PBEsol on HSE06 geometries gives a Si dangling bond (backed by three O) with added Cl (charge 0; 5.7 Å into the amorphous SiO2 from the interface; nearest its centre are Cl at 1.0 Å, Si at 1.0 Å and O at 2.1 Å) in a stack of nitrided Si(001)/SiO₂ stack (remark: atoms' shifts narrowly missed their lab check; one small model of the interface) a defect-induced Si 2p core-level binding-energy shift without final-state effects, for an individual atom 1.0 Å from the defect centre of 0.83 eV, a defect-induced initial-state O 1s binding-energy shift for one atom 2.1 Å from the defect center (lower-valued of 2 site types at that distance) of 0.23 eV, a defect-induced O 1s BE shift without final-state effects (mean of 2 atoms 2.1 Å from the defect center, higher signed value of the 2 site types there) of 0.30 eV, a defect-induced Si 2p core-level binding-energy shift without final-state effects, for an individual atom 3.0 Å from the defect centre of 0.10 eV, a defect-induced O 1s core-level binding-energy shift without final-state effects, for an individual atom 3.2 Å from the defect centre of 0.05 eV and an average initial-state Si 2p BE shift due to the defect for 2 atoms 3.3 Å from its center of 0.16 eV.